* CaMnTe2 in #129: r2SCAN E_form -1.20 eV per atom
* NbTe8Ti5 in #6: PBEsol volume 22.9 A^3/atom
* KBa2SrCrTiRu2O12 in Cmme: r2SCAN+U net magnetization μ₀M with unconstrained spin directions 0.09 T, energy of the FM state above the lowest magnetic order (collinear or noncollinear) 205 meV per magnetic atom
* B2Ni5O10Sn in #14: r2SCAN+U computed energy band gap 3.31 eV
* EuNi3N3 in P6/mmm: r2SCAN largest site-resolved magnetic moment 6.50 Bohr magnetons, magnetisation μ0M 0.68 T, Fermi-level spin polarization magnitude 10 %, energy advantage of parallel spin alignment over the best alternative arrangement 9 meV per magnetic atom
* Hf5Zn4 in I4/mmm: r2SCAN crystallographic density Dx 11.66 g cm⁻³, energy relative to the most stable decomposition products 6 meV atom⁻¹, E_coh per atom 4.41 eV per atom, density of states at the Fermi level 0.37 per eV per atom
* B2O5V2 in #14: r2SCAN+U shear modulus of elasticity 49 GPa, Young modulus 131 GPa
* K4Ag4BrF15 in Cm: r2SCAN computed energy band gap 1.21 eV
* Ir2MgMn4Pt5 in #123: r2SCAN computed energy band gap 0.00 eV
* HfN3Ta in #62: r2SCAN volume 11.4 A^3/atom
* Pt3Ru2V5 in #10: r2SCAN E_form -0.50 eV per atom
* CeO4Th in #166: r2SCAN volume 14.0 A^3/atom
* (110)-oriented L12 CuNi3 surface: r2SCAN workfunction 4.54 eV
* CsF13Zr3 in #166: r2SCAN+rVV10 shear modulus of elasticity 25 GPa, Young modulus 63 GPa
* Ni2SiTa in #44: r2SCAN crystallographic density Dx 10.83 g cm⁻³, energy relative to the most stable decomposition products 66 meV atom⁻¹, E_coh per atom 6.05 eV per atom, density of states at the Fermi level 0.54 per eV per atom
* NaO6OsW in #146: HSE06 computed energy band gap 0.00 eV